DFT results

Compound & Space group & Theory & Remark & Result \\
\hline
BaPtSbO6 & P312 & DFT (r2SCAN) & - & Pt atomic magnetic moment μ(Pt) 0.31 μB \\
Eu$_{2}$MgO$_{6}$V & C2/m & DFT (r2SCAN) & - & V/N 11.4 Å^3/atom \\
Ag$_{6}$P$_{5}$Sr$_{2}$ & I4/mmm & DFT (r2SCAN) & - & wavelength of the reflectance dip 690 nm; reflectance at the dip minimum 32 % \\
Al(NO$_{3}$)(SeO$_{4}$)·7H$_{2}$O & P$\bar{1}$ & r2SCAN+rVV10 & - & energy above the convex hull 0.0 meV/atom; E$_{coh}$ 3.85 eV/atom; theoretical density 2.17 g/cm^3 \\
Ba$_{2}$LuO$_{4}$ & I4/mmm & DFT (r2SCAN) & - & saturation magnetization 0.095 T; Fermi-level spin polarization -96 % \\
Cu$_{2}$MnS$_{4}$Ti & I$\bar{4}$2m & DFT (r2SCAN) & - & single-crystal elastic constant C11 97.6 GPa; single-crystal elastic constant C12 70.9 GPa; single-crystal elastic constant C13 67.9 GPa; single-crystal elastic constant C33 97.7 GPa; single-crystal elastic constant C44 24.7 GPa; single-crystal elastic constant C66 30.9 GPa \\
Al$_{5}$Ni$_{6}$Ti & Immm & DFT (r2SCAN) & - & spectral width of the indefinite-permittivity range 0.00 eV; mean imaginary dielectric constant ε₂ due to interband transitions at wavelengths of 800 to 2500 nm 34 \\
HfMn2Si2 & I4/mmm & DFT (r2SCAN) & - & average Bader volume per Hf atom 13.9 Å³; average Bader volume per Mn atom 12.0 Å³; average Bader volume per Si atom 16.6 Å³ \\
F$_{6}$InMoPb & P$\bar{3}$1c & hybrid DFT (HSE06) & - & theoretical smallest direct band-gap energy E$_{g}$,dir 3.16 eV \\
EuK$_{4}$O$_{9}$Si$_{3}$ & Ama2 & DFT (r2SCAN) & - & theoretical smallest direct band-gap energy E$_{g}$,dir 0.11 eV \\
ZrTiMoO6 & Pc & r2SCAN+U & - & single-crystal elastic constant C46 -1.0 GPa \\
GeIrTi & P$\bar{6}$2c & DFT (r2SCAN) & - & unscreened plasma frequency 1.59 eV; Fermi-surface rms average of v$_{F}$ 1.83 ×10⁵ m/s; ρλ 38.3 ×10⁻¹⁶ Ω m²; minimum plasma frequency 1.33 eV; largest principal value of ω$_{p}$ 2.03 eV; ρλ along the most favorable axis 26.0 ×10⁻¹⁶ Ω m² \\
AgCuZn$_{5}$ & P4/mmm & DFT (r2SCAN) & - & bare intraband plasma frequency ħω_p 8.99 eV; lowest principal unscreened plasma frequency 8.58 eV; lowest volume plasmon energy E$_{p}$ 11.27 eV; localized surface plasmon resonance quality factor −ε$_{1}$/ε$_{2}$ at 633 nm 1.9; total solar absorptance of an opaque surface 18 %; visible light transmittance of a 10 nm film 32 % \\
Cs$_{2}$I$_{5}$LiPu & Cmc2$_{1}$ & r2SCAN+U & - & Li–I nearest-neighbor distance 2.69 Å; Pu–I nearest-neighbor distance 3.20 Å; Cs–I nearest-neighbor distance 3.76 Å \\
OPb & Cmcm & r2SCAN+rVV10 & elastically unstable & single-crystal elastic constant C44 17.1 GPa; single-crystal elastic constant C55 49.8 GPa; single-crystal elastic constant C66 -7.5 GPa \\
BaN$_{4}$TiY$_{2}$ & Cmcm & DFT (r2SCAN) & - & V/N 15.9 Å^3/atom \\
BaMnP$_{2}$Se$_{8}$ & P$\bar{3}$ & r2SCAN+rVV10 & - & principal EFG component V$_{zz}$ at the Ba site 0.30 ×10²¹ V/m²; Ba-site field-gradient asymmetry parameter 0.00; size of the Ba NMR quadrupolar coupling C$_{Q}$ 1.70 MHz; frequency of the uppermost Ba NQR line 0.851 MHz; principal EFG component V$_{zz}$ at the Mn site -0.68 ×10²¹ V/m²; Mn-site field-gradient asymmetry parameter 0.00 \\
Cl$_{4}$EuZn & I4$_{1}$/a & r2SCAN+rVV10 & - & Zn–Cl nearest-neighbor distance 2.28 Å; Eu–Cl nearest-neighbor distance 2.93 Å \\
PdTe$_{4}$Zr$_{2}$ & C2/m & hybrid DFT (HSE06) & - & theoretical E$_{gap}$ with SO coupling 0.00 eV \\
LuCmTe$_{3}$ & Cmcm & r2SCAN+rVV10 & - & mean net atomic charge of Lu from Bader analysis 1.79 e; average Bader charge of Cm 1.65 e; mean net atomic charge of Te from Bader analysis -1.15 e \\
CoPdAl2 & P4/mmm & DFT (r2SCAN) & - & saturation magnetization 0.20 T; Fermi-level spin polarization 19 % \\
Zr2FeRu5B2 & P4/mbm & DFT (r2SCAN) & - & single-crystal elastic constant C11 410 GPa; single-crystal elastic constant C12 190 GPa; single-crystal elastic constant C13 145 GPa; single-crystal elastic constant C33 446 GPa; single-crystal elastic constant C44 125 GPa; single-crystal elastic constant C66 143 GPa \\
H$_{8}$N$_{8}$NaO$_{12}$Rh & Fm$\bar{3}$ & DFT (r2SCAN) & - & mean net atomic charge of Na from Bader analysis 0.91 e; mean net atomic charge of Rh from Bader analysis 1.18 e; mean net atomic charge of N from Bader analysis 0.08 e; mean net atomic charge of H from Bader analysis 0.50 e; mean net atomic charge of O from Bader analysis -0.56 e \\
Co$_{2}$Pd & I4/mmm & DFT (r2SCAN) & - & Co atomic magnetic moment μ(Co) 2.15 μB; Pd atomic magnetic moment μ(Pd) 0.21 μB \\